First-principles data

r²SCAN+rVV10 run on FrYCuS3 [Cmcm] finished: DOS(E_F) = 0.36 per eV per atom
DFT (r2SCAN) run on La2Ir2In [C2/c] finished: λ at the reflectance dip = 480 nm, reflectivity at the dip wavelength = 47 %
DFT (r2SCAN) run on Ca5LaPt6 [Cmmm] finished: DOS(E_F) = 0.21 per eV per atom
r²SCAN+rVV10 run on Rb2PdBr4Cl2 [I4/mmm] finished: average volume per atom = 29.1 Å^3/atom
DFT (r2SCAN) run on BaRhSn3 [I4mm] finished: Ba 5d PDOS at E_F (states/eV/Ba atom) = 0.27, Rh 4d PDOS at E_F (states/eV/Rh atom) = 0.42, Sn 5s PDOS at E_F (states/eV/Sn atom) = 0.057, Sn 5p PDOS at E_F (states/eV/Sn atom) = 0.30
DFT (r2SCAN) run on Li7Mg [Fm-3m] finished: heat of formation = -0.01 eV per atom
DFT (r2SCAN) run on Pt2TiAl [I4/mmm] finished: ratio of absorption cross-section to particle volume for a small sphere suspended in water at wavelengths of 400 to 700 nm = 12 μm²/μm³, ratio of absorption cross-section to particle volume for a small sphere suspended in water at wavelengths of 700 to 1350 nm = 5.6 μm²/μm³
r²SCAN+rVV10 run on InSnSe2 [I4mm] finished: resistivity–mean free path product along the worst axis = 39.8 ×10⁻¹⁶ Ω m²
r²SCAN+rVV10 run on CsInCl2F2 [P4/mmm] finished: average volume per atom = 25.0 Å^3/atom
DFT (r2SCAN) run on Sc4FePt [C2/c] finished: density of states at the Fermi energy including spin-orbit interaction = 0.69 per eV per atom, E_coh (SOC) = 4.75 eV per atom
DFT (r2SCAN) run on YAu4Zn2 [I4/mmm] finished: DOS(E_F) = 0.41 per eV per atom
DFT (r2SCAN) run on MgIrCu [Imma] finished: density of states at the Fermi energy including spin-orbit interaction = 0.60 per eV per atom, E_coh (SOC) = 4.23 eV per atom